Calculated properties

Crystal; System; Theory; Remark; Result
clean InN(0001)-(2×2) with In adatoms; neutral As atom on N's site, surface cell area 1.30 nm²; RPBE//r²SCAN+rVV10; r2SCAN+rVV10 missed its lab check; segregation energy from the sixth atomic layer to the second atomic layer (negative if favourable) -0.97 eV
H-terminated GaN(000-1); neutral Ge atom on Ga's site, 3/4 ML H, 1.05 nm² supercell; HSE06-D3(BJ)//r²SCAN+rVV10; "r2SCAN+rVV10 missed its lab check; its electronic state is in doubt; the polar slab has an unscreened field"; "segregation energy from the sixth atomic layer to the second atomic layer (negative if favourable) -0.06 eV; segregation energy from the sixth atomic layer to the fourth atomic layer (negative if favourable) -0.03 eV"
bare GaAs(111)B-(2×2); neutral Sn atom on Ga's site, surface cell area 1.66 nm²; RPBE//r²SCAN+rVV10; r2SCAN+rVV10 missed its lab check; "segregation energy from the sixth atomic layer to the second atomic layer (negative if favourable) -0.26 eV; segregation energy from the sixth atomic layer to the fourth atomic layer (negative if favourable) -0.08 eV"
H-terminated GaN(000-1); neutral Ca atom on Ga's site, 3/4 ML H, 1.05 nm² supercell; RPBE//r²SCAN+rVV10; "r2SCAN+rVV10 missed its lab check; may include the trapping of the dopant's carrier; the polar slab has an unscreened field"; segregation energy from the sixth atomic layer to the second atomic layer (negative if favourable) -0.65 eV
Ge(110):H; neutral Te atom on Ge's site, surface cell area 1.36 nm²; rev-vdW-DF2//r²SCAN+rVV10; "r2SCAN+rVV10 missed its lab check; includes a rearrangement of the surface"; segregation energy from the sixth atomic layer to the second atomic layer (negative if favourable) -0.93 eV